{"formula": "SrGdMnGaO6", "sg": "P21", "xc": "r²SCAN+U", "bulk modulus B [GPa]": 184}
{"formula": "KFe2S3", "sg": "Cmcm", "xc": "r²SCAN+rVV10", "bulk modulus B [GPa]": 25}
{"formula": "calcium lead tin telluride (CaPb2SnTe4)", "sg": "P4/mmm", "xc": "r²SCAN+rVV10", "bulk modulus B [GPa]": 45}
{"formula": "MnFe2O4", "sg": "P3m1", "xc": "r²SCAN+U", "bulk modulus B [GPa]": 101, "expt.": "MnFe2O4 (spinel, Fd-3m): bulk modulus 185 GPa"}
{"formula": "LuZrO3F", "sg": "R-3m", "xc": "DFT-r2SCAN", "bulk modulus B [GPa]": 193}
{"formula": "ScNbFe2SiP", "sg": "P4/nmm", "xc": "DFT-r2SCAN", "bulk modulus B [GPa]": 159}
{"formula": "Mg19SiN10S2", "sg": "P63/mmc", "xc": "DFT-r2SCAN", "bulk modulus B [GPa]": 101}
{"formula": "ScAlCO", "sg": "R-3m", "xc": "DFT-r2SCAN", "bulk modulus B [GPa]": 185}